crystal	space group	case	method	calculated band gap [eV]
LaCu2BiO2Se2	Cmm2	on the lattice of LaCu2BiO2Te2	PBEsol	0.44